Calculated properties

We ran HSE06 on r2SCAN+rVV10 geometries on HfO₂:Y (Pca2₁, 12.5% cation-site substitution, 3.12% of O sites vacant for charge balance) ((001) film, -2% epitaxial strain, one Hf₂₈Y₄O₆₂ SQS supercell) (remark: not checked against measurements) and found that its calculated band gap (counting any defect levels) is 5.52 eV. We ran r2SCAN+rVV10 on oxygen-doped wurtzite Al₀.₇₅Sc₀.₂₅N (6.25% of the anion sites) with 2.08% compensating cation vacancies ((0001) epitaxial film, biaxial strain of -3%, alloy modelled by one Al₃₅Sc₁₂N₄₅O₃ SQS, spatially uniform P reversal passing through hexagonal BN-like layers) (remark: not checked against measurements) and found that its ΔEsw (switching barrier) is 508.6 meV per formula unit and its end-point energy difference of the switching path (final minus initial) at fixed dopant arrangement is 11.2 meV per formula unit.